Computed values

compound  system  theory  remark  reaction energy (each species adsorbed separately) [eV]
reaction Ru(Cp)* → Ru* + (Cp)* on Ru(0001)  -  RPBE//rev-vdW-DF2  this method puts whole depositions too far uphill  0.59
HCOOH(ads) → COOH(ads) + H(ads) on Mo(110) at an O precoverage of 6.2 nm⁻²  supercell area of 1.12 nm²  RPBE//rev-vdW-DF2  not checked against measurements; the layer rearranges into a higher form than its reference, and a lower one may exist  -0.59